When a C atom (in C4H8O; bonded to 2 H and 2 C; one of 2 alike) of reacted butanal (turned into C5H11O (with CH3 from the slab, on Si)) on amorphous SiO₂ with 4.1 Si-CH₃ groups/nm² (coverage 0.69 per nm²) is calculated with PBEsol ΔSCF on r2SCAN+rVV10 geometries (remark: its lab check passed, but had no case like this; one small patch, and a learned potential made the glass; other products may be lower), the core-level C 1s binding energy (from the vacuum level of the adsorbate-free surface, calibrated to one measured line) is 289.42 eV.